Computed values

| formula | case | theory | remark | result |
|---|---|---|---|---|
| the reaction CCHCCO* → CCHC* + CO* on Ru(10-11) | - | optB88-vdW//rev-vdW-DF2 | the same calculation in rev-vdW-DF2 missed its lab check | activation barrier from the adsorbed reactant 0.39 eV |
| reaction Ir(acac)(CO)* → Ir(acac)* + CO* on Ir(111) | acac: acetylacetonate | r2SCAN+rVV10//rev-vdW-DF2 | the same calculation in rev-vdW-DF2 missed its lab check | activation barrier from the adsorbed reactant 0.22 eV |
| decomposition of adsorbed Mo(CO)₂ to adsorbed Mo(CO) and adsorbed CO on Mo(110) with 10.7 preadsorbed N atoms per nm² | A = 1.12 nm² | r2SCAN+rVV10//rev-vdW-DF2 | the same calculation in rev-vdW-DF2 missed its lab check on clean surfaces' barriers; the surface itself rearranges; the layer has a lower arrangement that the search missed; the barrier may be too high, as the path starts above the reactants' lowest state; the layer rearranges into a higher form than its reference, and a lower one may exist | activation barrier from the adsorbed reactant 1.85 eV; reverse activation barrier from the separately adsorbed products 2.15 eV |
| ring-opening step cyclo[C(CH₃)(O)CHCHCHCH]* -> CH₃C(O)CHCHCHCH* on the Rh(111) surface | - | RPBE//rev-vdW-DF2 | - | activation barrier from the adsorbed reactant 0.70 eV |
| the reaction AlH(N(CH3)2)* → AlH* + N(CH3)2* on Al-terminated Al3Ti(110) | - | r2SCAN+rVV10//rev-vdW-DF2 | the same calculation in rev-vdW-DF2 missed its lab check | activation barrier from the adsorbed reactant 0.90 eV |
| the reaction SiF2N(CH3)2* → SiFN(CH3)2* + F* on Si-terminated C49-TiSi2(021) (axes a < c < b) | - | optB88-vdW//rev-vdW-DF2 | the same calculation in rev-vdW-DF2 missed its lab check | activation barrier from the adsorbed reactant 0.59 eV |
| CCCHCHCHCO* → CCHCHCHCC* + O* on Cu(111) | - | optB88-vdW//rev-vdW-DF2 | the same calculation in rev-vdW-DF2 missed its lab check | activation barrier from the adsorbed reactant 1.23 eV |
| SiBrCl* → SiBr* + Cl* on the Si-terminated tetragonal MoSi₂(112) surface | - | optB88-vdW//rev-vdW-DF2 | the same calculation in rev-vdW-DF2 missed its lab check | activation barrier from the adsorbed reactant 0.31 eV |
| formation of MoNF* and H* from Mo(NH)F* on the Mo/N-terminated β-Mo₂N(001) slab | - | optB88-vdW//rev-vdW-DF2 | the same calculation in rev-vdW-DF2 missed its lab check | activation barrier from the adsorbed reactant 1.22 eV |